Crystal & System & Theory & Remark & Result \\
\hline
a bilayer of WSiGeN4 (N-Si-N-W-N-Ge-N from the bottom) on WSiGeN4 (N-Ge-N-W-N-Si-N from the bottom) in AbBcBbA AbBcBbA stacking & sites lettered from the bottom, anions in capitals & r²SCAN+rVV10 & not checked against measurements & E − E(AbBcBbA BcCaCcB) 71.12 meV per unit cell; interlayer spacing d (between the facing atomic planes) 3.533 Å \\
bilayer of MoSiGeN4 (N-Ge-N-Mo-N-Si-N from the bottom) on WSi2N4 in AbBcBbA AbBcBbA stacking & stacking order: bottom → top, anions: uppercase, in-plane lattices: strained to match & LDA & not checked against measurements & E − E(AbBcBbA BcCaCcB) 46.84 meV per unit cell; interlayer spacing d (between the facing atomic planes) 3.571 Å; electrostatic potential jump from the vacuum below to the vacuum above 549.0 mV \\